Simulation summary

| Compound | Method | Remark | Adsorption energy from the free atom (negative if bound) [eV] |
|---|---|---|---|
| isolated Ru atom on Cu(111) precovered with 1/4 monolayer of I | RPBE | the same calculation in r2SCAN+rVV10 missed its lab check on metal adatoms; the adatom is metastable, as it's lower once it enters or rearranges the surface; functionals disagree on its spin; the added element's arrangement is assumed | -3.521 |
| single Ru adatom on monolayer h-BN | rev-vdW-DF2 | the same calculation in r2SCAN+rVV10 missed its lab check on metal adatoms | -1.187 |
| a single W adatom on Al(111) | r2SCAN+rVV10 | this method missed its lab check on metal adatoms; functionals disagree on its spin | -3.652 |
| isolated W adatom on Ru(0001) with 25% Co in the top layer | RPBE | the same calculation in r2SCAN+rVV10 missed its lab check on metal adatoms; the added element's arrangement is assumed | -6.354 |
| a single Ni adatom on TiN(111), with a full layer of NH in the places of the next N | r2SCAN+rVV10 | this method missed its lab check on metal adatoms; an idealized termination | -2.965 |
| a single Ru adatom on Ti(0001) | RPBE | the same calculation in r2SCAN+rVV10 missed its lab check on metal adatoms | -6.370 |
| Co monomer on monolayer WS2 | HSE06+D3(BJ)//r2SCAN+rVV10 | the same calculation in r2SCAN+rVV10 missed its lab check on metal adatoms | -1.222 |
| individual Cu atom on the (100) surface of Pd | r2SCAN+rVV10 | this method missed its lab check on metal adatoms; the slab's magnetism may be an artefact | -3.774 |
| single Ru adatom on θ-TaN(0001), with a full layer of NH in the places of the next N | rev-vdW-DF2 | the same calculation in r2SCAN+rVV10 missed its lab check on metal adatoms; the adatom is metastable, as it's lower once it enters or rearranges the surface; it has partly or wholly broken a bond of the surface; an idealized termination | -3.618 |
| isolated Rh adatom on Rh(111) with in-surface Cu at a concentration of 1/4 ML | RPBE | the same calculation in r2SCAN+rVV10 missed its lab check on metal adatoms; the added element's arrangement is assumed | -3.760 |
| a single Cu adatom on W(110) with Ag in a quarter of its top layer | r2SCAN+rVV10 | this method missed its lab check on metal adatoms; the added element's arrangement is assumed | -4.016 |
| a single Ir adatom on Ir(111) with Au in a quarter of its top layer | GGA-PBEsol | the same calculation in r2SCAN+rVV10 missed its lab check on metal adatoms; the added element's arrangement is assumed | -6.326 |
| single Cu adatom on a 1-ML pseudomorphic Ag overlayer on Pt(111) | r2SCAN+rVV10 | this method missed its lab check on metal adatoms; the slab's magnetism may be an artefact; the added element's arrangement is assumed | -2.920 |
| single N adatom on clean tetragonal W2N(001) (β-Mo2N structure) | r2SCAN+rVV10 | not checked against measurements; the adatom is metastable, as it's lower once it enters or rearranges the surface; the slab's magnetism may be an artefact; the surface is metastable, as it has a lower form | -5.871 |
| single Co adatom on 3% biaxially tensile-strained Ta(110) | r2SCAN+rVV10 | this method missed its lab check on metal adatoms; functionals disagree on its spin | -4.675 |
| single Mo self-adatom on Mo(110) under 3% biaxial tension | r2SCAN+rVV10 | this method missed its lab check on metal adatoms | -4.939 |
| single Cu adatom on diamond(111), with one H on each top C atom | rev-vdW-DF2 | the same calculation in r2SCAN+rVV10 missed its lab check on metal adatoms; a lower site between the capping atoms may have been missed | -0.341 |
| single Pt atom adsorbed on the pristine β-Mo2N(001) surface | rev-vdW-DF2 | the same calculation in r2SCAN+rVV10 missed its lab check on metal adatoms | -6.109 |
| isolated Mo adatom on Co(0001) with 25% Ga in the top layer | r2SCAN+rVV10 | this method missed its lab check on metal adatoms; the added element's arrangement is assumed | -2.788 |
| a single Ni adatom on monolayer MoS2 under 1.5% of biaxial tension | r2SCAN+rVV10 | this method missed its lab check on metal adatoms | -3.331 |
| individual Hf atom on the (111) surface of Ni | RPBE | the same calculation in r2SCAN+rVV10 missed its lab check on metal adatoms | -5.911 |
| a single Cu adatom on bare GaAs(110) | HSE06+D3(BJ)//r2SCAN+rVV10 | the same calculation in r2SCAN+rVV10 missed its lab check on metal adatoms; the adatom is metastable, as it's lower once it enters or rearranges the surface | -2.108 |
| single Ir adatom on uncoated RuAl(110) | RPBE | the same calculation in r2SCAN+rVV10 missed its lab check on metal adatoms | -5.345 |
| a single C adatom on bare MgO(100) | GGA-PBEsol | not checked against measurements | -3.092 |